DFT results

We ran r2SCAN on LaAu4Zn9 in I4/mcm and found that its reflectance at a wavelength of 450 nm is 55 %, its reflectance at a wavelength of 550 nm is 63 %, its reflectance at a wavelength of 633 nm is 67 % and its reflectance at a wavelength of 650 nm is 67 %.
When IrKP in P4/nmm is calculated with r2SCAN+rVV10, the reflectance at a wavelength of 450 nm is 34 %, the reflectance at a wavelength of 550 nm is 23 %, the reflectance at a wavelength of 633 nm is 21 % and the reflectance at a wavelength of 650 nm is 22 %.
We ran r2SCAN+rVV10 on Cs<sub>2</sub>InSb<sub>2</sub>Sr in Ibam and found that its reflectance at a wavelength of 450 nm is 31 %, its reflectance at a wavelength of 550 nm is 31 %, its reflectance at a wavelength of 633 nm is 33 % and its reflectance at a wavelength of 650 nm is 33 %.
When Ni<sub>6</sub>RhZn in Fmmm is calculated with r2SCAN, the reflectance at a wavelength of 450 nm is 64 %, the reflectance at a wavelength of 550 nm is 66 %, the reflectance at a wavelength of 633 nm is 69 % and the reflectance at a wavelength of 650 nm is 69 %.
We ran r2SCAN on BaMgPd2Ga2 in P-3m1 and found that its reflectance at a wavelength of 450 nm is 46 %, its reflectance at a wavelength of 550 nm is 65 %, its reflectance at a wavelength of 633 nm is 65 % and its reflectance at a wavelength of 650 nm is 64 %.
We ran r2SCAN on HgIn in R-3m and found that its reflectance at a wavelength of 450 nm is 79 %, its reflectance at a wavelength of 550 nm is 70 %, its reflectance at a wavelength of 633 nm is 75 % and its reflectance at a wavelength of 650 nm is 77 %.
We ran r2SCAN+rVV10 on AsCdSbSn in R3m and found that its reflectance at a wavelength of 450 nm is 41 %, its reflectance at a wavelength of 550 nm is 36 %, its reflectance at a wavelength of 633 nm is 37 % and its reflectance at a wavelength of 650 nm is 38 %.
We ran r2SCAN on Li8HgGa2 in R-3m and found that its reflectance at a wavelength of 450 nm is 36 %, its reflectance at a wavelength of 550 nm is 82 %, its reflectance at a wavelength of 633 nm is 84 % and its reflectance at a wavelength of 650 nm is 84 %.
When As<sub>3</sub>Hf<sub>2</sub>Sc in C2/m is calculated with r2SCAN, the reflectance at a wavelength of 450 nm is 41 %, the reflectance at a wavelength of 550 nm is 36 %, the reflectance at a wavelength of 633 nm is 36 % and the reflectance at a wavelength of 650 nm is 37 %.
When TiNbMoAl in F-43m is calculated with r2SCAN, the reflectance at a wavelength of 450 nm is 55 %, the reflectance at a wavelength of 550 nm is 54 %, the reflectance at a wavelength of 633 nm is 53 % and the reflectance at a wavelength of 650 nm is 54 %.
When ordered NiIn<sub>0.5</sub>Al<sub>0.5</sub> in P4/mmm is calculated with r2SCAN, the reflectance at a wavelength of 450 nm is 45 %, the reflectance at a wavelength of 550 nm is 48 %, the reflectance at a wavelength of 633 nm is 39 % and the reflectance at a wavelength of 650 nm is 39 %.
When InSnBi2 in Fm-3m is calculated with r2SCAN+rVV10, the reflectance at a wavelength of 450 nm is 80 %, the reflectance at a wavelength of 550 nm is 70 %, the reflectance at a wavelength of 633 nm is 80 % and the reflectance at a wavelength of 650 nm is 81 %.
When In<sub>3</sub>IrRhZr<sub>3</sub> in P-6 is calculated with r2SCAN, the reflectance at a wavelength of 450 nm is 51 %, the reflectance at a wavelength of 550 nm is 57 %, the reflectance at a wavelength of 633 nm is 57 % and the reflectance at a wavelength of 650 nm is 58 %.
We ran r2SCAN on B<sub>4</sub>HfTa<sub>3</sub> in Pmm2 and found that its reflectance at a wavelength of 450 nm is 44 %, its reflectance at a wavelength of 550 nm is 48 %, its reflectance at a wavelength of 633 nm is 54 % and its reflectance at a wavelength of 650 nm is 55 %.
When AlGa<sub>3</sub>Mg in Cmce is calculated with r2SCAN, the reflectance at a wavelength of 450 nm is 84 %, the reflectance at a wavelength of 550 nm is 82 %, the reflectance at a wavelength of 633 nm is 82 % and the reflectance at a wavelength of 650 nm is 82 %.
We ran r2SCAN on NbFe4Ga in F-43m and found that its reflectance at a wavelength of 450 nm is 54 %, its reflectance at a wavelength of 550 nm is 58 %, its reflectance at a wavelength of 633 nm is 54 % and its reflectance at a wavelength of 650 nm is 55 %.
When InMg<sub>3</sub>Pt<sub>2</sub> in Fd-3m is calculated with r2SCAN, the reflectance at a wavelength of 450 nm is 54 %, the reflectance at a wavelength of 550 nm is 65 %, the reflectance at a wavelength of 633 nm is 65 % and the reflectance at a wavelength of 650 nm is 65 %.
We ran r2SCAN on CoCuPtTi in Pmmm and found that its reflectance at a wavelength of 450 nm is 63 %, its reflectance at a wavelength of 550 nm is 66 %, its reflectance at a wavelength of 633 nm is 65 % and its reflectance at a wavelength of 650 nm is 65 %.
We ran r2SCAN on SrMg11Pd in C2/m and found that its reflectance at a wavelength of 450 nm is 77 %, its reflectance at a wavelength of 550 nm is 78 %, its reflectance at a wavelength of 633 nm is 78 % and its reflectance at a wavelength of 650 nm is 78 %.
We ran r2SCAN on Ir<sub>2</sub>La<sub>3</sub>NiSn<sub>3</sub> in P-62m and found that its reflectance at a wavelength of 450 nm is 49 %, its reflectance at a wavelength of 550 nm is 48 %, its reflectance at a wavelength of 633 nm is 52 % and its reflectance at a wavelength of 650 nm is 53 %.
When LiRhPdIn in F-43m is calculated with r2SCAN, the reflectance at a wavelength of 450 nm is 53 %, the reflectance at a wavelength of 550 nm is 59 %, the reflectance at a wavelength of 633 nm is 60 % and the reflectance at a wavelength of 650 nm is 60 %.
When Hf4NbRu5 in P4/mmm is calculated with r2SCAN, the reflectance at a wavelength of 450 nm is 50 %, the reflectance at a wavelength of 550 nm is 52 %, the reflectance at a wavelength of 633 nm is 53 % and the reflectance at a wavelength of 650 nm is 53 %.
When CoFeSnTa in F-43m is calculated with r2SCAN, the reflectance at a wavelength of 450 nm is 59 %, the reflectance at a wavelength of 550 nm is 55 %, the reflectance at a wavelength of 633 nm is 56 % and the reflectance at a wavelength of 650 nm is 56 %.
When Ag<sub>4</sub>Ca<sub>2</sub>InZn<sub>3</sub> in P-4m2 is calculated with r2SCAN, the reflectance at a wavelength of 450 nm is 75 %, the reflectance at a wavelength of 550 nm is 82 %, the reflectance at a wavelength of 633 nm is 84 % and the reflectance at a wavelength of 650 nm is 84 %.